ThNiAl (P-62m, hexagonal) by DFT-PBEsol → resistivity at 300 K 52.0 μΩ cm
triclinic Ca₅(AsO₄)₃F apatite by DFT-r2SCAN → density 3.77 g/cm³, energy above competing phases -28 meV/atom, cohesive energy 5.22 eV/atom [measured: Ca5(AsO4)3F (svabite, P63/m): density = 3.695 g/cm³]
Zr₃O (P6₃22, hexagonal), wavelength: 633, thickness: 10 by DFT-r2SCAN → chroma C* 3, share of sunlight that a flat surface absorbs 45 %, transmittance of daylight through a film 10 nm thick 20 %, width of the hyperbolic range of photon energy 0.00 eV, contrast of the reflectance between polarisations at 633 nm 7 points
LiYSe₂ (R3m, rhombohedral) by DD-r²SCANH with spin-orbit coupling → calculated band gap 1.68 eV
Ti7InH4 (P4/mmm) by DFT-PBEsol → energy of formation -0.34 eV per atom
Zr3Nb2Ga3B (P63/mcm) by a learned potential, quasi-harmonic to first order, on a structure that the potential relaxed and DFT didn't → mean linear thermal expansion at 300 K by a learned potential 7.2 10⁻⁶/K, mean linear thermal expansion from 300 to 1000 K by a learned potential 7.6 10⁻⁶/K, mean Grüneisen parameter at 300 K by a learned potential 1.40, thermal pressure coefficient at 300 K by a learned potential 3.10 MPa/K, thermal expansion along a at 300 K by a learned potential 8.3 10⁻⁶/K, thermal expansion along b at 300 K by a learned potential 8.3 10⁻⁶/K
Ba₃SbF₄ (Pbam, orthorhombic) by r²SCAN+rVV10 → net moment 0.00 μB per atom
Cs₂AgPdCl₅ (P4/mmm, tetragonal) by DFT-r2SCAN → calculated band gap 0.81 eV
tetragonal AgInS₂ by r²SCAN, Reuss's bound at 300 K → Reuss bulk modulus at 300 K by r2SCAN 57 GPa [measured: bulk modulus = 54.1 GPa (chalcopyrite)]
Ca₃AsCl₃ (Pm-3m, cubic) by r²SCAN+rVV10 → volume 26.7 Å³ per atom
Li₃Ge₄Br₁₁ (P-1, triclinic) by r²SCAN+D4 → volume 28.7 Å³ per atom
MgSeO₄ (Cmcm, orthorhombic), temperature: 300 by Boltzmann equation in PET-MAD (on a structure that the potential relaxed and DFT didn't) → free path beyond which half of the heat is carried at 300 K by the Boltzmann equation in a learned potential 23.3 nm
K3Ag3Bi2 (R-3m) by r²SCAN+rVV10 → net moment 0.00 μB per atom
Bi₂PoTe₂ (P-3m1, trigonal) by r²SCAN+D4 → volume 36.8 Å³ per atom
LiBiOF₂ (P4/nmm, tetragonal) by DFT-r2SCAN → highest vibration at Γ, without the longitudinal shift 591 cm⁻¹, strongest Raman line between 120 and 400 cm⁻¹ 167 cm⁻¹, scattering efficiency of the strongest Raman line between 120 and 400 cm⁻¹ 231.8 10⁻⁹ per cm and steradian, scattering efficiency of all the Raman lines between 120 and 400 cm⁻¹, longitudinal ones aside 242.7 10⁻⁹ per cm and steradian, share of the strongest Raman line between 120 and 400 cm⁻¹ in the spectrum's area 87 %
SbTeCl (Pnma, orthorhombic) by r²SCAN+rVV10 (remark: without LO-TO splitting) → top optical phonon 212 cm⁻¹
Ag2Sb4Te3 (P-3m1) by DFT-r2SCAN → volume 27.6 Å³ per atom
Tl₂PbZr₂S₄ (P-3m1, trigonal) by r²SCAN+rVV10 → net moment 0.00 μB per atom
NaSnBr₃ (P31c, trigonal) by r²SCAN+rVV10 → calculated band gap 2.12 eV
YBe₅ (P6/mmm, hexagonal) by DFT-r2SCAN → volume 11.7 Å³ per atom
Ti₂Si₂N₅ (P-3m1, trigonal) by r²SCAN+rVV10 → volume 10.5 Å³ per atom
KIBrCl (C2/m, monoclinic) by DFT-HSE06 → calculated band gap 2.70 eV
Li₅Al₃Si₂P₂ (P-4m2, tetragonal) by a calculation of effective masses (r²SCAN on HSE06's structure, without spin-orbit coupling) → distance from the holes' edge to the other spin's 0.00 eV, mean mass of the heavier carrier in r2SCAN 0.37 mₑ
LiSi8 (Imm2) by DFT-r2SCAN → volume 18.4 Å³ per atom